crystal; space group; system; method; ionization potential [eV]; expt.
Cs2CrO4; Pnma; (001) surface, ending in Cs over 2 O, from the bulk band edges; r²SCAN; 5.54; -
UO₂(IO₃)₂(001) surface; P2₁/c; O termination above I, a half layer of O and O, from the bulk band edges; HSE; 7.78; -
In4GeSb2Te; I-42m; (001) surface, ending in half a plane of Sb over 2 In, from the bulk band edges; HSE; 4.94; -
CaP₄(001) surface; P2₁/c; a half layer of P termination above Ca, from the bulk band edges; r²SCAN; 3.61; -
FePdTeO₆(101) surface; P4₂nm; O termination above Pd, from the bulk band edges; r²SCAN; 6.15; -
Sr₄Ga(CN₂)N₃(100) surface; P2₁/c; N termination above C, from the bulk band edges; r²SCAN; 5.09; -
MgO; Fm-3m; (210) surface, ending in MgO over MgO, from the bulk band edges; HSE; 6.24; MgO (Fm-3m): ionisation energy = 6.7 eV (MIES)
LuCu2O4; I41/a; (211) surface, ending in Cu over O, from the bulk band edges; r²SCAN; 4.67; -
ordered Ga₀.₈₇₅Al₀.₁₂₅Sb(100) surface; F4̄3m; a half layer of Ga termination above 4 Sb, from the bulk band edges; r2SCAN+rVV10; 4.50; -
In₂GeTe(110) surface; I4̄2d; In termination above GeTe, from the bulk band edges; HSE; 4.91; -
pseudowollastonite-type SrSiO₃(111̄) surface; -; a half layer of O termination above SiO, a half layer of O and Sr, from the bulk band edges; HSE; 7.92; -
Ba8Ni6N7; C2/c; (010) surface, ending in 2 Ba over 2 N, from the bulk band edges; r²SCAN; 2.52; -